Si(100) 2×1 with both atoms of every dimer bearing one H, etch step (*Ge)2(*SiH)SiH + H2O2(g) → (*Ge)(*SiH)SiH(OH) + *Ge(OH) (H2O2 breaking the Si-Ge back bond; Ge in place of two of the site's Si neighbours), periodic surface cell, 1.18 nm² in area by HSE06-D3(BJ)//r²SCAN+rVV10 (remark: r2SCAN+rVV10 missed its lab check on barriers; a lower path may exist; a structure isn't fully relaxed) -> activation energy from the adsorbed state 1.38 eV, transition-state energy vs. reactants at infinite separation 1.12 eV, E_a,rev 4.41 eV, overall energy barrier (largest energy rise from any state to any later state) 1.38 eV
α-cristobalite SiO2(101) with 4.9 single silanols per nm², etch step (*O)3SiF + SF4(g) → (*O)2SiF2 + *OSF3 (SF4 breaking the Si-O back bond), 1.63 nm² cell by r²SCAN+rVV10 (remark: this method missed its lab check on barriers) -> activation energy from the adsorbed state 1.27 eV, relative TS energy (separated reactants = 0) 0.69 eV, activation energy of the reverse reaction 0.23 eV